r2SCAN predicts that a (11-20)-oriented InTi2C surface in P63/mmc (d_slab = 4.7 Å) has a WF of 3.8 eV.

PBE gives a (111)-oriented Cu3Au-type Pb3Na surface (d_slab = 16.8 Å) a WF of 3.4 eV.

PBE predicts that a (111)-oriented AgAl3 surface in Pm-3m (d_slab = 7.0 Å) has a WF of 4.1 eV.

PBE gives a (110)-oriented RuFe surface in P4/mmm (d_slab = 7.3 Å) (remark: doubtful) a WF of 4.6 eV.

PBEsol gives a (010)-oriented NiPt5Si3 surface in Amm2 (d_slab = 22.5 Å) a WF of 5.2 eV.

PBE gives the (100) surface of La3Ni2B2N3 in I4/mmm (5.6 Å film) a WF of 2.7 eV.

PBE predicts that a (100) film of Sn (about 12 Å thick, with Sb for the outermost Sn) has a WF of 4.3 eV.

r2SCAN gives a (110)-oriented Heusler AlRu2Nb surface (d_slab = 4.3 Å) a WF of 4.6 eV.

PBE gives a film, in (010) orientation, of MoWNb (slab thickness of about 9 Å, indexed in the ordered cell, Mo atoms nearest the surface replaced with Co) a WF of 4.3 eV.

PBE predicts that the (110) surface of W2Mo in Cmme (5.1 Å film) has a WF of 4.2 eV.

PBEsol gives the (001) surface of SnGe3 in C2/m (21.5 Å film, hydrogen-capped) a WF of 4.1 eV.

r2SCAN gives a (010)-oriented RuWO4 surface in Cmmm (d_slab = 10.2 Å) a WF of 5.2 eV.

PBE predicts that a sheet of HfTiSSe3 in Pm (2 layers) has a WF of 5.5 eV.

PBEsol predicts that a (110)-oriented GaInPt surface in F-43m (d_slab = 4.4 Å) has a WF of 4.2 eV.

HSE06 gives a (0001)-oriented hexagonal BiNa3 surface in P63/mmc (d_slab = 8.4 Å) a WF of 4.1 eV.

LDA predicts that a (100)-oriented NiCoHfSi2 surface in I-4m2 (d_slab = 5.5 Å) (remark: doubtful) has a WF of 4.6 eV.

PBEsol gives a (010)-oriented Bi3NiPt2Lu3 surface in Imm2 (d_slab = 13.7 Å) a WF of 3.7 eV.

PBEsol gives a (010)-oriented InNi2Sb surface in Pmn21 (d_slab = 6.1 Å) a WF of 4.1 eV.

PBE gives a (10-10)-oriented Cu2Ru4Ta3Ti3 surface in P-3m1 (d_slab = 7.6 Å) a WF of 4.0 eV.

PBE gives a (110)-oriented CuY surface in Pm-3m (d_slab = 12.3 Å) a WF of 3.3 eV.

r2SCAN+rVV10 gives a (100)-oriented Os2LuSi2 surface in I4/mmm (d_slab = 4.1 Å) a WF of 4.7 eV.

r2SCAN+SOC gives a film, in (100) orientation, of SnSb (thickness ≈ 15 Å, Pb substituted for the outermost Sn) a WF of 4.1 eV.

PBE gives a (100)-oriented NbSiAs surface in P4/nmm (d_slab = 10.5 Å) a WF of 4.4 eV.

RPBE gives a film, in (311) orientation, of Rh (thickness ≈ 11 Å, Ru substituted for the outermost Rh) a WF of 4.3 eV.